{"formula": "VTe", "sg": "P4/nmm", "xc": "r2SCAN+rVV10", "V-site Vzz [×10²¹ V/m²]": -2.54, "asymmetry parameter of the electric field gradient at V": 0.55, "modulus of the vanadium nuclear quadrupole coupling e²Qq/h [MHz]": 3.19, "highest pure quadrupole resonance frequency of vanadium [MHz]": 0.662, "Te-site Vzz [×10²¹ V/m²]": -7.85, "asymmetry parameter of the electric field gradient at Te": 0.78}
{"formula": "C₈H₈N₂OS", "sg": "P1̄, #2", "xc": "HSE06 hybrid DFT", "theoretical band gap [eV]": 3.70}
{"formula": "Na₂SrMg(PO₄)₂", "sg": "P2₁/c, #14", "xc": "HSE06 hybrid DFT", "theoretical Eg^dir [eV]": 7.11, "theoretical band gap with SOC [eV]": 7.11}
{"formula": "Ca₅Au₂Ge₂", "sg": "Cmce, #64", "xc": "r2SCAN meta-GGA", "interband part of Im ε(ω) at a photon energy of 0.5 eV": 52, "interband part of Im ε(ω) at a photon energy of 0.75 eV": 29, "interband part of Im ε(ω) at a photon energy of 1 eV": 25, "interband part of Im ε(ω) at a photon energy of 1.25 eV": 13, "interband part of Im ε(ω) at a photon energy of 1.5 eV": 9.4, "interband part of Im ε(ω) at a photon energy of 2 eV": 9.3}